DFT results

We ran transition-state theory on optB88-vdW//r2SCAN+rVV10 on bis(ethylcyclopentadienyl)ruthenium adsorbed on a full inhibitor layer of butanoic acid (bound by nPrCOOH → C4H7O2* + ½ H2; 6.3 per nm²) on Ru(0001) (clean surface) (supercell area of 1.57 nm²) (remark: not checked against measurements; with estimated vibrations) and found that its log10(k_des/s⁻¹) for molecular desorption at 150 °C is 10.8 and its log10(k_des/s⁻¹) for molecular desorption at 250 °C is 12.2.
When methoxo(methyl)bis(methylcyclopentadienyl)hafnium adsorbed on a full inhibitor layer of butanethiol (bound by BuSH → C4H9S* + ½ H2; 6.1 per nm²), less one molecule per cell, on bare Cu(111) (1.48 nm² cell) is calculated with transition-state theory on r2SCAN+rVV10 (remark: not checked against measurements; with estimated vibrations), the log10(k_des/s⁻¹) for molecular desorption at 150 °C is 12.2.
We ran transition-state theory on rev-vdW-DF2//r2SCAN+rVV10 on bis(ethylcyclopentadienyl)ruthenium adsorbed on a full inhibitor layer of butylphosphonic acid (bound by BuPO3H2 → PC4H10O3* + ½ H2; 5.9 per nm²), less one molecule per cell, on bare Mo(110) (1.54 nm² cell) (remark: not checked against measurements; the reference layer relaxed to a lower form; with estimated vibrations) and found that its log10(k_des/s⁻¹) for molecular desorption at 150 °C is 12.8.
When aniline adsorbed on α-cristobalite SiO2(101) with 4.9 Cl per nm² (1.63 nm² cell) is calculated with transition-state theory on r2SCAN+rVV10 (remark: not checked against measurements), the log10(k_des/s⁻¹) for molecular desorption at 150 °C is 12.6.
When HfCl4 adsorbed on a full inhibitor layer of butylphosphonic acid (bound by BuPO3H2 + OH* → PC4H10O3* + H2O; 5.4 per nm²) on a-Al2O3 with an OH site density of 7.2 sites/nm² (supercell area of 1.11 nm²) is calculated with transition-state theory on ωB97M-V//r2SCAN+rVV10 (remark: not checked against measurements; one patch of a glass that a learned potential made; the reference layer relaxed to a lower form; the slab has a lower form; with estimated vibrations), the log10(k_des/s⁻¹) for molecular desorption at 150 °C is 12.2.
We ran transition-state theory on rev-vdW-DF2//r2SCAN+rVV10 on tetrakis(dimethylamido)hafnium adsorbed on a full inhibitor layer of CF3COOH (bound by CF3COOH + NH2* → C2O2F3* + NH3; 3.4 per nm²), less one molecule per cell, on amorphous Si3N4 with surface densities of 4.3 NH2 and 4.3 NH per nm² (supercell area of 1.16 nm²) (remark: not checked against measurements; one patch of a glass that a learned potential made; the slab has a lower form; with estimated vibrations) and found that its log10(k_des/s⁻¹) for molecular desorption at 150 °C is 12.5.
When bis(ethylcyclopentadienyl)ruthenium adsorbed on a full inhibitor layer of butylphosphonic acid (bound by BuPO3H2 → PC4H10O3* + ½ H2; 5.6 per nm²), less one molecule per cell, on TiN (100), bare (supercell area of 1.78 nm²) is calculated with transition-state theory on optB88-vdW//r2SCAN+rVV10 (remark: not checked against measurements; with estimated vibrations), the log10(k_des/s⁻¹) for molecular desorption at 150 °C is 10.1, the log10(k_des/s⁻¹) for molecular desorption at 250 °C is 11.7 and the log10(k_des/s⁻¹) for molecular desorption at 350 °C is 12.7.
When H2 adsorbed on a full inhibitor layer of trimethoxy(propyl)silane (bound by Si(nPr)(OMe)3 → SiC5H13O2* + CH2O* + ½ H2; 2.0 per nm²) on W(110) (clean surface) (supercell area of 1.48 nm²) is calculated with transition-state theory on optB88-vdW//r2SCAN+rVV10 (remark: r2SCAN+rVV10 missed its lab check on layers' densities and losses; the reference surface relaxed to a lower form), the log10(k_des/s⁻¹) for molecular desorption at 150 °C is 11.8, the log10(k_des/s⁻¹) for molecular desorption at 250 °C is 11.7, the log10(k_des/s⁻¹) for molecular desorption at 350 °C is 11.7 and the log10(k_des/s⁻¹) for molecular desorption at 450 °C is 11.7.
When tetrakis(dimethylamido)hafnium adsorbed on a full inhibitor layer of butanethiol (bound by BuSH + OH* → C4H9S* + H2O; 3.3 per nm²), less one molecule per cell, on a-HfO2 with an OH site density of 6.7 sites/nm² (supercell area of 1.19 nm²) is calculated with transition-state theory on ωB97M-V//r2SCAN+rVV10 (remark: not checked against measurements; one patch of a glass that a learned potential made; with estimated vibrations), the log10(k_des/s⁻¹) for molecular desorption at 150 °C is 9.4 and the log10(k_des/s⁻¹) for molecular desorption at 250 °C is 12.0.
When Mo(CO)6 adsorbed on Si(100)-2×1 fully covered by H–Si–Si–OH dimers with the same orientation along the row (supercell area of 1.18 nm²) is calculated with transition-state theory on optB88-vdW//r2SCAN+rVV10 (remark: not checked against measurements), the log10(k_des/s⁻¹) for molecular desorption at 150 °C is 11.0, the log10(k_des/s⁻¹) for molecular desorption at 250 °C is 12.2 and the log10(k_des/s⁻¹) for molecular desorption at 350 °C is 12.9.